| formula | symmetry | system | functional | γ_surf [J/m2] |
|---|---|---|---|---|
| Hg3TeS2 | Cc | (101) facet | r2SCAN+rVV10 | 0.3 |
| YRh3P2 | C2/m | (001) surface | r²SCAN | 1.8 |